Computed values

r2SCAN+rVV10 predicts that Ba2Ca2BiAsO (I4mm) has an elastic constant (C11) of 90.8 GPa, an elastic constant (C12) of 33.9 GPa, an elastic constant (C13) of 22.4 GPa, an elastic constant (C33) of 76.2 GPa, an elastic constant (C44) of 22.2 GPa and an elastic constant (C66) of 54.2 GPa.
DFT (r2SCAN) predicts that Al2SrSiO6 (C2/c) has a mean Bader charge (Sr) of 1.66 e, a mean Bader charge (Al) of 2.57 e, a mean Bader charge (Si) of 3.34 e and a mean Bader charge (O) of -1.69 e.